{"formula": "Rb2HgSe2", "sg": "C2/m", "xc": "Slack's formula on r2SCAN+rVV10's elastic constants", "lattice thermal conductivity at room temperature from the Slack model [W m⁻¹ K⁻¹]": 0.3}
{"formula": "Na7Bi3Nb4O21", "sg": "R3", "xc": "r2SCAN meta-GGA", "volume per atom [Å³ per atom]": 13.5}